Calculated properties

binary-encounter-Bethe (BEB) theory on G0W0 levels//ωB97X-D3(BJ) predicts that gaseous HfMeF3 (name: trifluoro(methyl)hafnium) (remark: not checked against measurements) has an electron-impact ionisation rate coefficient for Maxwellian electrons at kT = 2 eV of 9.3e-17 m³/s, an electron-impact ionisation rate coefficient for Maxwellian electrons at kT = 3 eV of 1e-15 m³/s, an electron-impact ionisation rate coefficient for Maxwellian electrons at kT = 5 eV of 8.7e-15 m³/s and an electron-impact ionisation rate coefficient for Maxwellian electrons at kT = 10 eV of 5.5e-14 m³/s.